DFT results

Calculations on monoclinic Cr3NiN (space group P21/m) with r²SCAN yield a Drude plasma energy ħΩ_p of 1.88 eV, a root mean square (RMS) electron velocity on the Fermi surface of 1.66 ×10⁵ m/s, a product of electrical resistivity ρ and carrier mean free path λ of 24.4 ×10⁻¹⁶ Ω m², a minimum plasma frequency of 1.22 eV, a largest principal value of ω_p of 2.18 eV and a ρλ product along the best axis of 18.6 ×10⁻¹⁶ Ω m².

Calculations on monoclinic ordered CsNaPS3 (space group C2/m) with r²SCAN yield an electronic band gap at the r2SCAN level without SOC of 2.79 eV.

With r²SCAN, we obtain for trigonal BaGaSn (space group P3m1) a barium 5d density of states at the Fermi energy per eV per barium atom of 0.61, a gallium 4s density of states at the Fermi energy per eV per gallium atom of 0.044, a gallium 4p density of states at the Fermi energy per eV per gallium atom of 0.29, a tin 5s density of states at the Fermi energy per eV per tin atom of 0.014 and a tin 5p density of states at the Fermi energy per eV per tin atom of 0.29.

With r²SCAN, we obtain for tetragonal La5Ni2Zn (space group I4/mcm) an E_f of -0.21 eV/atom.

With r²SCAN, we obtain for cubic Nb6InSn (space group Pm-3) a mean net atomic charge of Nb from Bader analysis of 0.29 e, a mean net atomic charge of In from Bader analysis of -0.79 e and a mean net atomic charge of Sn from Bader analysis of -0.98 e.

Calculations on Cs2CoTeO6 (space group C2/m) with r²SCAN+U yield a net magnetization of 0.10 μB per atom.

With r²SCAN, we obtain for rhombohedral Y2NS (space group R-3m) a stiffness matrix element C11 of 232 GPa, a stiffness matrix element C12 of 69.7 GPa, a stiffness matrix element C13 of 77.1 GPa, a stiffness matrix element C33 of 218 GPa, a stiffness matrix element C44 of 99.2 GPa and a stiffness matrix element C14 of 18.6 GPa.

With r²SCAN, we obtain for tetragonal Ni5Zn2Al (space group I4/mmm) a Ni 3d electron count per atom (filled states) of 9.0, a mean energy of the filled nickel 3d states measured from the Fermi level of -1.86 eV, a Zn 3d electron count per atom (filled states) of 10, a mean energy of the filled zinc 3d states measured from the Fermi level of -7.53 eV, an Al 3p electron count per atom (filled states) of 2.6 and a mean energy of the filled aluminum 3p states measured from the Fermi level of -4.19 eV.